Simulation summary

With DD-RSH-CAM, we obtain for Au on Bi's site in rhombohedral Bi2Se3 (R-3m) (remark: this charge state isn't settled) a distance from the Au atom to its nearest neighbour, Se (charge +2) of 2.51 Å, a displacement of the Au atom from the lattice site (charge +2) of 0.37 Å, a distance from the Au atom to its nearest neighbour, Se (charge -2) of 2.54 Å and a displacement of the Au atom from the lattice site (charge -2) of 1.23 Å.